[r²SCAN+rVV10] Zr₂N₂Po [#11], elements: metals (remark: another defect is cheaper): E_form of the lowest-energy stoichiometric antisite pair = 9.61 eV
[DFT (r2SCAN)] Cs3LiGe4O10 [P-421m], (001) surface: γ_surf = 0.40 J m⁻²